Compound  Space group  System  Functional  Density of states within about 0.2 eV of the Fermi level [states/eV per atom]
(001)-oriented Sn6Co4Y surface  I-42m  13.9 Å slab  DFT-PBEsol  0.635